Computed values

amorphous SiO2 surface with an OH density of 4.1 nm⁻², tricarbonyl(cycloheptatriene)molybdenum adsorbed on a full inhibitor layer of trimethoxy(propyl)silane (bound by Si(nPr)(OMe)3 + H* → SiC5H13O2* + CH4O; 2.8 per nm²), less one molecule per cell,, slab cell with a surface area of 1.45 nm²
functional: r²SCAN+rVV10
remark: not checked against measurements; one patch of a glass that a learned potential made; the slab has a lower form
molecular adsorption energy (negative if bound): -0.95 eV